First-principles data

We ran DFT-HSE06 on an N vacancy near the interface of Si3N4 on polar GaN surfaces (Si3N4/GaN interface #2 (N-polar, (000-1)), 4.0 Å on the amorphous Si3N4 side, bonded to 3 Si) (remark: one site in one model; one charge is only metastable; this method missed its lab check) and found that its +1/0 CTL relative to the GaN VBM is 3.68 eV, its trap level (+1/0) below EC of GaN is -0.47 eV, its +1/0 trap level above the valence band edge of amorphous Si3N4 is 3.29 eV and its depth of the (+1/0) defect level below the conduction band edge of amorphous Si3N4 is 1.16 eV.
When gaseous OAc (name: the neutral radical of the acetato ligand) is calculated with B2GP-PLYP-D3(BJ)//ωB97X-D3(BJ) (remark: not checked against measurements), the vertical ionisation energy (VIE) is 11.36 eV, the adiabatic ionization energy (rearranged cation) is 7.62 eV, the vertical electron affinity (VEA) is 2.50 eV and the VDE (anion) is 3.68 eV.